Simulation summary

optB88-vdW predicts that Pb2SnSiSb4 in I-4 has a ΔE_f of 0.16 eV per atom.

HSE06 gives Ta5Co4Mo in P4/mmm (remark: without LO-TO splitting) a top zone-centre optical mode of 255 1/cm.

SevenNet-0 (machine-learned potential) gives Sr2UCu2S5 in C2/m a cell volume per atom of 21.7 Å³ per atom.

r2SCAN gives SiO2 in P6222 (-1.6% uniaxial strain along [0001]) a strain-induced change in total energy of 1.290 meV atom⁻¹ and a σ (uniaxial, tension positive) of -1.612 GPa.

r2SCAN+D3(BJ) gives In2Ga4Te3S3 in Cm (applied [010]–[001] shear of +2.25%) a nearest-neighbor distance averaged over all atoms of 2.482 Å, a minimum first-shell distance around Ga of 2.318 Å and a largest Ga–ligand distance in the first coordination shell of 2.703 Å.

HSE06 gives Be8CoIrAl2 in P-4m2 (at 1.5 GPa) a theoretical band gap of 0.69 eV.

PBEsol gives ScBi3Ru2O9 in C2/m an average distance from the Ru site to its 6 nearest neighbors of 1.996 Å.

EAM (force field) gives Fe5Cu3 in R-3m (remark: without LO-TO splitting) a top zone-centre optical mode of 274 1/cm.